First-principles data

At the r2SCAN+rVV10 level, C24H20Cd2Cl2N12O2 (P-1, No. 2) shows a nearest-neighbour O–H distance of 0.96 Å, a nearest-neighbour C–H distance of 1.08 Å, a nearest-neighbour N–N distance of 1.15 Å, a nearest-neighbour C–N distance of 1.33 Å, a nearest-neighbour Cd–N distance of 2.26 Å and a nearest-neighbour H–Cl distance of 2.29 Å.
According to r²SCAN, CsMgPO4 (Pnma, No. 62) has an E_f of -2.7 eV atom⁻¹.